Ti5NbC2N4 in P3m1, neutral N vacancy (site 2 of 4), 48-atom cell / r2SCAN / density of states within about 0.4 eV of the Fermi level 0.341 states/eV per atom
AlCuNiZr in F4̄3m / PBEsol (remark: without LO-TO splitting) / highest zone-center phonon 278 cm-1
CoLa₂Ba in P3̄m1, (112̄0)-oriented surface, film thickness 8.1 Å / mBEEF (remark: doubtful: it includes the strain energy of another functional's geometry) / surface energy 0.6 J/m2
Rh2S3 in Pbcn, P substituting for S (site 1 of 2), 1 in 24 / r2SCAN / lattice constant a 8.520 Å / lattice constant b 6.028 Å / lattice constant c 6.136 Å / mean distance from the doped site to its 4 nearest neighbours 2.324 Å / change in volume per atom 0.020 %
Al₂HfMg in P4/mmm, Ag substitutional on Mg, on 1 of 8 sublattice sites / PBEsol / density of states within about 0.4 eV of the Fermi level 0.322 states/eV per atom
VTa₄HfC₄ in P2/m, neutral C vacancy (next to 2 Hf, 3 Ta and 1 V), relative to the pure elements, supercell of 30 atoms / r2SCAN / formation energy 2.4 eV
CuBSSe in Cc, (010)-oriented surface, film thickness 3.6 Å / r²SCAN+SOC / ionization potential 5.7 eV
TiSc₂B₆ in P6/mmm, (101̄0)-oriented surface, film thickness 4.6 Å / r²SCAN+D3(BJ)-ATM / work function 4.0 eV
ZnSr₂PAs in Cmc2₁, (100)-oriented surface, film thickness 6.3 Å / HISS / theoretical smallest direct gap 0.904 eV
Al₉Rh₂Cu₄ in R3 / PET-OMat-S (machine-learned potential) / volume 15 Å³/atom
Sc5SnBi4 in I4/m, Ag substituting for Bi, 1 in 12 / PBEsol / density of states within about 0.4 eV of the Fermi level 0.382 states/eV per atom
IrRhPt4Al8 in P2/m / PET-OMat-S (machine-learned potential) / volume 15 Å³/atom